{"compound": "Ba5(BO3)3Br", "space_group": "C222_1", "system": "gap: HSE06, wavelength: 589, thickness: 500", "method": "r²SCAN with independent particles and HSE06's gap, at long wavelengths", "zero-frequency IPA refractive index n(0)": 1.76, "Δn(ω→0) in the IPA": 0.007}
{"compound": "Ti2CuSb3", "space_group": "P-4m2", "method": "PBEsol+DMFT at 600 K with a fixed double counting, paramagnetic", "DMFT spectral gap in the paramagnetic state [eV]": 0.0, "mass enhancement m*/m from DFT+DMFT": 1.23, "coefficient of the T-linear electronic heat capacity per formula unit in DMFT [mJ/(mol K²)]": 15.6, "maximum instantaneous local moment along a single axis (DMFT) [μB]": 1.67, "largest long-lived local moment along one axis in paramagnetic DMFT [μB]": 0.26}
{"compound": "half-Heusler HfNiSn", "space_group": "F-43m", "system": "(331) surface, no spin", "method": "r²SCAN+rVV10", "remark": "may be polar", "surface energy [J m⁻²]": 2.42}
{"compound": "α-Li3BN2", "method": "DFT-r2SCAN", "bulk elastic modulus [GPa]": 75}
{"compound": "ordered PtSe0.5S0.5", "space_group": "P-4m2", "method": "DFT-HSE06", "calculated band gap Eg [eV]": 1.43}
{"compound": "Cs2LiBiF6", "space_group": "Fm-3m", "method": "DFT-HSE06", "calculated minimum direct band gap [eV]": 6.85, "calculated Eg^SOC [eV]": 4.96}
{"compound": "ScVO3", "space_group": "R-3", "method": "r²SCAN+U", "enthalpy of formation [eV/atom]": -3.19}
{"compound": "AlGeS", "space_group": "Cmcm", "method": "DFT-r2SCAN", "crystal density [g cm⁻³]": 2.43, "decomposition energy ΔEd (compound minus competing phases) [meV atom⁻¹]": 137, "cohesion energy [eV/atom]": 4.07}